Simulation summary

Crystal, Functional, Remark, Ea from the adsorbed reactant [eV]
CN(ads) → C(ads) + N(ads) on Mo(321), optB88-vdW//rev-vdW-DF2, the same calculation in rev-vdW-DF2 missed its lab check, 1.10